Within DFT (LDA), TiNbRh6In4 [I4/mmm] (remark: doubtful: it includes the strain energy of another functional's geometry) is found to have an alloy formation enthalpy from the P4/mmm parent compounds TiRh3In2 and NbRh3In2 of 29.05 meV/atom.